DFT results

ZnCAs₂ (R3̄m, no. 166) / DFT (PBEsol) / V/N: 20.7 Å³/atom
TaCu₃ (Pm3̄m, no. 221) / rev-vdW-DF2 / V/N: 13.7 Å³/atom